Simulation summary

half-Heusler SnPdHf(110) in F-43m, top layer SnPdHf, then SnPdHf, from the bulk band edges
functional: r²SCAN
CBM depth below vacuum: 4.01 eV